Calculated properties

We ran transition-state theory on rev-vdW-DF2//r2SCAN+rVV10 on the reaction O-H* + Hf(MeCp)2Me(OMe) → O-Hf(MeCp)2Me* + MeOH (Hf(MeCp)2Me(OMe) = methoxo(methyl)bis(methylcyclopentadienyl)hafnium) at a full inhibitor layer of ethanol (bound by EtOH + OH* → C2H5O* + H2O; 5.9 per nm²), less one molecule per cell, on amorphous HfO2 with 6.7 OH per nm² (1.19 nm² cell, gas at 10 Pa) (remark: not checked against measurements; a spectator ligand has slipped on or left its metal; one patch of a glass that a learned potential made; with estimated vibrations) and found that its log10 of the net turnover frequency in s⁻¹ at 150 °C, neglecting competing reactions is -30.1, its log10 of the net turnover frequency in s⁻¹ at 250 °C, neglecting competing reactions is -25.1 and its log10 of the net turnover frequency in s⁻¹ at 350 °C, neglecting competing reactions is -21.8.